First-principles data

Formula & System & Theory & Remark & Energy barrier from the adsorbed reactants to the transition state [eV] \\
\hline
low-cristobalite SiO2(101) with 4.9 NH2 per square nanometre & etch step (*O)3SiF + HF(g) + H2O(g) → (*O)2SiF2 + *OH + H2O(g) (HF breaking the Si-O back bond, with H2O as the proton's relay), simulation box with 1.63 nm² in-plane area & HSE06-D3(BJ)//r2SCAN+rVV10 & r2SCAN+rVV10 missed its lab check on barriers; a proton is already shared or passed in the adsorbed state; other bonds change too; the surface is metastable, as it has a lower form & 1.47 \\